DFT results

r2SCAN + T-matrix and Boltzmann transport gives a bismuth-on-carbon substitution in 4H-silicon carbide (4H polytype, hexagonal (h) C site, charge +1, no free-carrier scattering, 1e20 defects/cm³) (remark: this method missed its lab check on dopants that give free carriers; the defect's scattering is probably a little low) a lattice thermal conductivity at 300 K (perpendicular to c) of 126 W/(m K) and a lattice thermal conductivity at 300 K (along c) of 114 W/(m K).